First-principles data

| formula | symmetry | theory | result | experimental value |
|---|---|---|---|---|
| NaAg4Br5 | I4/mmm | r²SCAN+D3(BJ)-ATM | mean electron effective mass 0.24 electron masses | - |
| orthorhombic HfTaZn | Ima2, orthorhombic | LDA | calculated band gap 0.00 eV | - |
| orthorhombic PbI2 | Cmc2_1, orthorhombic | HSE06 | calculated band gap 2.94 eV | PbI2 (P-3m1): band gap 2.32 eV (298 K, direct) |
| monoclinic CsRbLi3I5 | Cm, monoclinic | PET-MAD-S 1.6 (machine-learned potential) | volume 37.6 Å³ per atom | - |